Simulation summary

LDA gives ordered PdSn0.5Ge0.5 in Pmn2_1, orthorhombic a volume of 16.9 Å³ per atom.

LDA predicts that AlB2-type B2Y in P6/mmm, hexagonal has a N(E) within ~0.2 eV of E_F of 0.334 states/eV per atom and a ⟨v_F⟩ of 5.971 10⁵ m/s.

PBE+D3 predicts that ordered AlAs0.5P0.5 in P3m1, trigonal ((10-10) plane strained biaxially by -1.5%) has a strain energy per atom of 5.006 meV atom⁻¹ and a direction-averaged in-plane stress σ_ip (positive for tension) of -2.473 GPa.

LAK predicts that ordered Si0.5Ge0.5 in R-3m, rhombohedral has a frequency of the lowest Γ-point optical mode (negative values denote imaginary frequencies) of 105.0 cm^-1.